- Co3Si, (100) film, about 8 Å thick, with Fe for the outermost Co: HSE12s (remark: doubtful: the cells may differ in a second way, such as a distortion that only some of them made, so their differences needn't come from the stated change) work function 4.45 eV
- UCuBi2 in P4/nmm, (100) surface, 4.5 Å film: LDA (remark: not the ground state; doubtful) work function 4.57 eV
- (1 1 0)-oriented La4AgIn surface in P4/mmm, d_slab = 11.1 Å: optB86b-vdW work function 3.28 eV
- (10-11)-oriented Pd6AuIn8 surface in R-3, d_slab = 12.5 Å: HSE06 work function 4.30 eV
- Au2Ni3Sn2 in R-3m, (0001) surface, 13.5 Å film: r²SCAN work function 4.69 eV
- (1 1 0)-oriented Mg8Pt2Ni surface in C2/m, d_slab = 12.8 Å: WC work function 3.15 eV
- (1 1 0)-oriented Y2CoAg surface in P4/mmm, d_slab = 4.7 Å: r²SCAN (remark: doubtful) work function 2.91 eV
- (0 0 1)-oriented HgCd2 surface in I4/mmm, d_slab = 4.3 Å: LDA (remark: doubtful) work function 4.47 eV
- (1 0 1)-oriented V3Mo2Ru surface in P4/mmm, d_slab = 11.4 Å: r²SCAN work function 3.79 eV
- (1 1 0)-oriented Nb3In surface in P4/mmm, d_slab = 4.8 Å: HSE12s work function 4.59 eV
- MgV4AlC2 in P-6m2, (11-20) surface, 4.4 Å film: r2SCAN+D3(BJ) work function 3.87 eV
- (1 1 0)-oriented FePd3Cu surface in Cmcm, d_slab = 7.6 Å: HSE06 work function 4.50 eV
- (0 1 0)-oriented MoAs2 surface in C2/m, d_slab = 6.6 Å: GAM work function 4.36 eV
- (0 0 1)-oriented NbW2Mo8 surface in C2/m, d_slab = 11.9 Å: PBEsol work function 4.05 eV
- (0 0 1)-oriented Na2Li2IrO4 surface in C2/m, d_slab = 6.0 Å: r2SCAN+rVV10 work function 2.64 eV
- RuNi2Cu2 in R-3m, (10-11) surface, 8.8 Å film: LDA work function 5.04 eV
- WCr2, (001) slab, thickness ≈ 13 Å, Mn substituted for the outermost Cr: MS1 work function 3.55 eV
- Hf2Co3Al in P63/mmc, (10-10) surface, 4.3 Å film: PBEsol work function 3.83 eV
- (1 0 0)-oriented TiPt7 surface in I4/mmm, d_slab = 7.8 Å: SG4 work function 5.18 eV
- (11-20)-oriented CoNiSn4 surface in R-3m, d_slab = 4.3 Å: HSE06 work function 4.39 eV
- (11-20)-oriented YZrB4 surface in P6/mmm, d_slab = 9.6 Å: SG4 work function 3.22 eV
- (11-20)-oriented TiCrAlC surface in P-6m2, d_slab = 5.8 Å: r2SCAN+rVV10 work function 3.58 eV
- (1 1 0)-oriented Pt3Au surface in P4/mmm, d_slab = 5.9 Å: vdW-DF3-opt1 work function 5.85 eV
- (1 0 0)-oriented AlSnS2 surface in I4/mcm, d_slab = 7.8 Å: LDA work function 3.98 eV